Task: estimate the rev-vdW-DF2 with HSE06 band edges result for Cr_Si in 4H-carborundum (space group P6_3mc) (Wyckoff 2b, 4 × C at ⟨d⟩ = 1.89 Å, all Δμ = 0 relative to the elements) (remark: not checked against measurements).
Answer: formation energy with Fermi level in mid gap 2.57 eV and most stable charge with Fermi level in mid gap 0.00 e

Q: What does HSE06 hybrid DFT give for a near-interfacial N-centered dangling bond (back-bond atoms: 2 Si) in a nitrided-SiO2-on-Si(001) structure (2.0 Å into a-SiO2 from interface 2, EF = E_VBM(Si), H2 molecule reference) (remark: one site in one model; not checked against measurements)?
A: The formation energy from the H-passivated site (charge 0) is 2.91 eV and the formation energy from the H-passivated site (charge -1) is 2.67 eV.

Q: What does r²SCAN+rVV10 give for tricarbonyl(trimethylenemethane)ruthenium adsorbed on a full inhibitor layer of butanethiol (bound by BuSH + OH* → C4H9S* + H2O; 5.2 per nm²) on amorphous InGaZnO4 surface with an OH density of 6.9 nm⁻² (1.16 nm² of surface per supercell) (remark: not checked against measurements; one patch of a glass that a learned potential made; the slab has a lower form)?
A: The molecular adsorption energy (negative if bound) is -0.54 eV.

Q: What does r2SCAN meta-GGA give for interstitial Na in amorphous SiBCN containing 8% H (net charge +1, Fermi energy at midgap, cell average over ground-state sites) (remark: not checked against measurements; the glass is a bond-switching model; the guest binds to a flaw of the glass in some cells; the glass settled further in some cells)?
A: The solution energy (against bulk Na) is -1.27 eV and the solution energy (against a free Na atom) is -2.35 eV.

Task: estimate the r2SCAN meta-GGA result for Pca2_1 HfO2:(Y,Sc) with 3.12% Y and 3.12% Sc on the cation sublattice and 1.56% charge-compensating V_O on the O sublattice (0 GPa, Hf30YScO63 quasirandom supercell, single configuration, single domain, 1-axis on the long axis, 3-axis on the polarization vector as defined from cubic fluorite) (remark: not checked against measurements).
Answer: piezoelectric constant d33 -1.4 pm/V, piezoelectric constant d31 -3.3 pm/V, piezoelectric constant d32 -1.6 pm/V, piezoelectric constant d15 -3.0 pm/V, piezoelectric constant d24 6.8 pm/V and piezoelectric constant d33,f of a clamped film (along c) -2.87 pm/V

Task: estimate the PBE0-D3(BJ)//ωB97X-D3(BJ) result for gaseous V(NH2)2 (name: diamidovanadium) (remark: not checked against measurements).
Answer: vertical ionization energy 7.20 eV, adiabatic ionization energy 6.90 eV and vertical electron affinity 0.15 eV

Task: estimate the rev-vdW-DF2 result for a parallel bilayer of GaS in AbbA AbbA stacking (sites labeled bottom to top, uppercase for anions and lowercase for cations) (remark: not checked against measurements; sensitive to the choice of valence shells).
Answer: energy relative to AbbA BccB stacking 62.60 meV per unit cell and interlayer spacing between the facing atomic planes 3.744 Å

Q: What does ωB97M-V//ωB97X-D3(BJ) give for gaseous P(SiH3)2 (name: bis(silyl)phosphorus)?
A: The P 3p share of the extra electron's orbital in the relaxed anion is 83 %, the H 1s share of the extra electron's orbital in the relaxed anion is 12 % and the root-mean-square radius of the extra electron's orbital in the relaxed anion is 1.8 Å.

Q: What does r²SCAN+rVV10 give for polar orthorhombic (Pca21) ZrO2 with Ga on 3.12% of the cation sites and Nb on 3.12% of the cation sites (stress-free, one quasi-random Zr30GaNbO64 cell, single domain, axis 1 the long one and 3 along the polarization as counted from fluorite) (remark: not checked against measurements)?
A: The piezoelectric constant e33 is -1.80 C/m², the piezoelectric constant e31 is -2.17 C/m², the piezoelectric constant e32 is -2.14 C/m², the piezoelectric constant e15 is -0.32 C/m² and the piezoelectric constant e24 is 0.79 C/m².

Task: estimate the DFT (PBEsol) result for a pseudomorphic Au film on Nb(110) (remark: the same calculation in r2SCAN+rVV10 missed its lab check on wetting).
Answer: energy per atom to add monolayer 1 from the unstrained bulk metal (negative if it wets) -0.75 eV, energy per atom to add monolayer 2 from the unstrained bulk metal -0.09 eV, energy per atom to add monolayer 3 from the unstrained bulk metal 0.06 eV, change in surface energy from the first monolayer, against the bulk metal -1.59 J/m², binding energy per atom of the first monolayer against free atoms (positive if bound) 4.49 eV and energy per atom to bury the first monolayer under the substrate's top layer 0.89 eV

Q: What does RPBE//rev-vdW-DF2 give for acac* → CH3C(O)CHC(CH2)O* + H* on the Mo(111) surface (acac: acetylacetonate)?
A: The activation barrier from the adsorbed reactant is 0.55 eV.

Q: What does HSE06 on r²SCAN+rVV10 geometries give for In-doped layered hexagonal AlN (41.7% of cation sites, layers held flat) (unstressed, disorder represented by a single Al28In20N48 quasirandom cell) (remark: not checked against measurements)?
A: The energy relative to the wurtzite phase is 353.3 meV per formula unit.

Task: estimate the RPBE//rev-vdW-DF2 result for AlH3(N(CH3)3) adsorbed on Al-terminated θ-CuAl2(001) precovered with 15.7 Al per nm² (slab area 1.46 × 10⁻¹⁴ cm² per cell) (remark: the same calculation in rev-vdW-DF2 missed its lab check on clean surfaces).
Answer: adsorption energy (negative if bound) -0.39 eV and change in adsorption energy from the clean surface (positive if weaker) 0.65 eV

Q: What does r2SCAN meta-GGA give for cubic elemental silicon (space group Fd-3m) (under uniaxial strain perpendicular to (110), in-plane lattice parameters fixed)?
A: The stiffness of the softest long-wavelength acoustic wave (at 21% tensile strain) is 21.6 GPa.

Q: What does scalar-relativistic ωB97M-V give for the xenon–osmium neutral-atom pair in isolation (lowest potential curve found, separated-atom asymptote set to zero) (remark: not checked against measurements)?
A: The interaction energy (0.9 Å apart) is 517.1 eV, the interaction energy (1 Å apart) is 329.8 eV and the interaction energy (1.1 Å apart) is 213.6 eV.

Task: estimate the LAK on r²SCAN geometries result for a Zn atom (bonded to 5 O; 3.27 Å from the defect) at an O vacancy holding one H (charge -1; as H on metal; the missing O was bonded to 2 Ga and 1 Zn; nearest metals In at 1.8 Å, Zn at 2.1 Å, Ga at 2.7 Å, In at 3.0 Å and Ga at 3.1 Å) in amorphous In-Ga-Zn oxide (In:Ga:Zn = 1:1:2) (remark: such values missed their lab check; a learned potential made the glass; it may ionize in a larger cell; metals trap two of the electrons, and in HSE06 such forms are almost never as stable as charge +1).
Answer: quadrupole coupling C_Q of ⁶⁷Zn -23.0 MHz